Simulation summary

a shorted capacitor of tetragonal (P4mm) KNbO3 (001) between Co-ended CoAl(001) electrodes, 16 cation planes thick, ending in NbO2 below and KO above, CsCl-type CoAl strained to fit the film, abrupt single-domain model, polarized toward the top interface, planes counted from the interface that the polarization points away from by r2SCAN+rVV10 (remark: not checked against measurements) → cation–anion polar displacement along the film normal in cation plane 7 0.13 Å, cation–anion polar displacement along the film normal in cation plane 8 0.08 Å, cation–anion polar displacement along the film normal in cation plane 9 0.13 Å, cation–anion polar displacement along the film normal in cation plane 10 0.08 Å, cation–anion polar displacement along the film normal in cation plane 11 0.13 Å, cation–anion polar displacement along the film normal in cation plane 12 0.08 Å